Simulation summary

crystal  case  theory  remark  avg. bond length (stretching bonds) [angstrom]
low-cristobalite SiO₂(101) (single-silanol coverage: 4.9 nm⁻²)  band of the symmetric C-H stretch of CH3 bonded to Si (2 modes per cell) at the reacting site after the step O-H* + SiMe2(NMe2)2 → O-SiMe2(NMe2)* + HNMe2, lateral cell size 1.6 nm²  PBEsol  the product may have lower forms  1.104